r2SCAN gives VNiSi (F-43m) an electronic density of states near the Fermi level (within about 0.2 eV) of 1.139 states/eV per atom, a mean Fermi velocity ⟨v_F⟩ of 1.447 10⁵ m/s, a spin polarisation of the electronic states near the Fermi level of 97.04 % and a largest atomic spin magnetic moment of 0.989 μ_B. LDA predicts that 1T-CrTe2 has an electronic density of states near the Fermi level (within about 0.2 eV) of 0.544 states/eV per atom, a mean Fermi velocity ⟨v_F⟩ of 4.741 10⁵ m/s, a spin polarisation of the electronic states near the Fermi level of 56.15 % and a largest atomic spin magnetic moment of 2.543 μ_B. MS2 gives an ultrathin sheet of TaMoSeTe3 (uniaxial strain of +2% in the sheet plane, transverse to the shortest primitive vector) an electronic density of states near the Fermi level (within about 0.2 eV) of 0.701 states/eV per atom. LDA (VWN) predicts that VPtS4 (P2/m) has an electronic density of states near the Fermi level (within about 0.2 eV) of 0.437 states/eV per atom, a spin polarisation of the electronic states near the Fermi level of 71.54 % and a largest atomic spin magnetic moment of 1.002 μ_B. PBE predicts that LiCuSb (P63mc) (remark: doubtful) has an electronic density of states near the Fermi level (within about 0.2 eV) of 0.340 states/eV per atom. PBE gives BaTi3O6 (R32) an electronic density of states near the Fermi level (within about 0.2 eV) of 0.520 states/eV per atom, a spin polarisation of the electronic states near the Fermi level of 95.99 % and a largest atomic spin magnetic moment of 1.144 μ_B. PBE predicts that CrN (P-6m2) (+2.25% shear, axes [1-100] and [11-20]) has an electronic density of states near the Fermi level (within about 0.2 eV) of 0.712 states/eV per atom, a mean Fermi velocity ⟨v_F⟩ of 3.284 10⁵ m/s, a ΔE vs. the undeformed cell of 3.239 meV atom⁻¹ and a shear stress component of 5.680 GPa. LDA gives MnFe2Si (Fm-3m) an electronic density of states near the Fermi level (within about 0.2 eV) of 0.961 states/eV per atom, a mean Fermi velocity ⟨v_F⟩ of 1.401 10⁵ m/s, a spin polarisation of the electronic states near the Fermi level of 97.95 % and a largest atomic spin magnetic moment of 2.680 μ_B. LDA predicts that W2Ru3 (Fmmm) (lattice parameters set to W2Mo3 values) has an electronic density of states near the Fermi level (within about 0.2 eV) of 1.520 states/eV per atom. PBEsol predicts that epsilon-Cu3Sn (Pmmn) (under biaxial strain of +3.6% in the (001) plane) has an electronic density of states near the Fermi level (within about 0.2 eV) of 0.252 states/eV per atom and a ⟨σ_∥⟩ (tension positive) of 4.685 GPa. PBE+rVV10L predicts that MnFeB8 (C2/m) has an electronic density of states near the Fermi level (within about 0.2 eV) of 0.130 states/eV per atom, a spin polarisation of the electronic states near the Fermi level of -26.18 % and a largest atomic spin magnetic moment of 0.533 μ_B. r2SCAN gives CuIn (P3m1) (remark: doubtful) an electronic density of states near the Fermi level (within about 0.2 eV) of 0.368 states/eV per atom and a mean Fermi velocity ⟨v_F⟩ of 9.145 10⁵ m/s. PBEsol gives Pt3Zn3Sn2 (Pmm2) an electronic density of states near the Fermi level (within about 0.2 eV) of 0.297 states/eV per atom. PBEsol gives CdMnO2 (R-3m) (remark: doubtful) an electronic density of states near the Fermi level (within about 0.2 eV) of 0.166 states/eV per atom and a spin polarisation of the electronic states near the Fermi level of 84.65 %. PBE gives ErTlSeTe (R3m) (remark: doubtful) an electronic density of states near the Fermi level (within about 0.2 eV) of 1.475 states/eV per atom and a spin polarisation of the electronic states near the Fermi level of -82.71 %. SCAN predicts that Ti2Nb2VN5 (I4mm) (-1% biaxial strain in the (100) plane) has an electronic density of states near the Fermi level (within about 0.2 eV) of 0.485 states/eV per atom. LDA predicts that CrFeSe2 (P-4m2) has an electronic density of states near the Fermi level (within about 0.2 eV) of 0.636 states/eV per atom, a mean Fermi velocity ⟨v_F⟩ of 2.403 10⁵ m/s, a spin polarisation of the electronic states near the Fermi level of -5.71 % and a largest atomic spin magnetic moment of 1.514 μ_B. r2SCAN predicts that PdNiGe2 (Pmc2_1) (under biaxial strain of -1.5% in the (001) plane) has an electronic density of states near the Fermi level (within about 0.2 eV) of 0.292 states/eV per atom, a ΔE vs. the undeformed cell of 4.137 meV atom⁻¹ and a ⟨σ_∥⟩ (tension positive) of -2.483 GPa. PBEsol gives Mn3Co3Ga2N2 (Pmmm) ((100)-plane biaxial strain: -3%, cell clamped out of plane) an electronic density of states near the Fermi level (within about 0.2 eV) of 0.770 states/eV per atom, a spin polarisation of the electronic states near the Fermi level of -5.12 %, a largest atomic spin magnetic moment of 0.924 μ_B, a ΔE vs. the undeformed cell of 37.07 meV atom⁻¹ and a ⟨σ_∥⟩ (tension positive) of -21.46 GPa. PBEsol gives SrPbTi2S6 (P4/mmm) an electronic density of states near the Fermi level (within about 0.2 eV) of 0.288 states/eV per atom. TPSS gives CdSnTeSe (P-6m2) (remark: doubtful) an electronic density of states near the Fermi level (within about 0.2 eV) of 0.080 states/eV per atom. r2SCAN+rVV10 gives Ta5VN3 (Cm) an electronic density of states near the Fermi level (within about 0.2 eV) of 0.381 states/eV per atom. AM05 gives hcp Pt (P63/mmc) an electronic density of states near the Fermi level (within about 0.2 eV) of 1.847 states/eV per atom, a mean Fermi velocity ⟨v_F⟩ of 3.816 10⁵ m/s and a total energy with respect to the face-centered cubic phase of 64.41 meV atom⁻¹. PBEsol predicts that ordered Nb0.5Ta0.5Si (Pmm2) (uniaxial [001] strain of -3%, laterally clamped) has an electronic density of states near the Fermi level (within about 0.2 eV) of 0.374 states/eV per atom, a mean Fermi velocity ⟨v_F⟩ of 7.167 10⁵ m/s, a ΔE vs. the undeformed cell of 10.74 meV atom⁻¹ and a uniaxial tensile stress (negative in compression) of -7.501 GPa.